Calculated properties

crystal, space group, method, density [g/cm3], ΔE vs. competing phases [meV atom⁻¹], E_coh per atom [eV/atom], DOS at the Fermi level [per eV per atom]
LiBaThZnSi2, P3m1, DFT (r2SCAN), 5.69, 64, 3.88, 0.42